Computed values

reduced-density amorphous InGaZnO₄ (ρ = 5.53 g cm⁻³), Zn atom (bonded to 4 O; 3.90 Å from the defect) at an O vacancy holding one H (charge -1; as H on metal; the missing O was bonded to 1 Ga and 2 Zn; nearest metals Zn at 1.8 Å, Zn at 2.5 Å, Ga at 2.7 Å, Zn at 3.4 Å and Ga at 3.8 Å) by LAK on r2SCAN geometries (remark: such values missed their lab check; a learned potential made the glass; metals trap two of the electrons, and in HSE06 such forms are almost never as stable as charge +1) -> C_Q(⁶⁷Zn) -18.7 MHz